Computed values

At the r2SCAN meta-GGA level, a sheet of ScGeBiTe4 (+0.75% biaxial strain in its plane) shows a m_h* (harmonic average over directions) of 0.482 m0, a strain energy E_s of 0.734 meV/atom and an average in-plane stress σ_2D (+ tensile, − compressive) of 0.831 N/m.

At the GGA-PBEsol level, Be2HgZnTeSe3 [No. 8] (-1.6% biaxial strain in the (001) plane) shows an effective mass of electrons of 0.12 m0.

At the r²SCAN+D3(BJ) level, RbVOI4 [No. 12] shows a density of states within about 0.2 eV of the Fermi energy of 0.305 states/eV per atom, a spin polarization around the Fermi energy of -33.90 % and a largest local spin magnetic moment μ_spin of 1.322 μB.

At the MACE-MPA-0 (machine-learned potential) level, MgCdTe2 [No. 123] shows a cell volume per atom of 28 Å³/atom.

At the MACE-MPA-0 (machine-learned potential) level, Cs2Cu2HfTe4 [No. 21] shows a formation energy per atom of -0.7 eV per atom.

According to GGA-PBEsol, Sr2UMgO6 [No. 225] has a formation energy per atom of -3.1 eV per atom.

According to GGA-PBEsol, Ba5Hg [C2/m] (remark: without LO-TO splitting) has an ω_max(Γ) of 85 cm⁻¹.

According to WC, NpTe2 [No. 129] has a net magnetic moment μ of 1.3 μB/atom.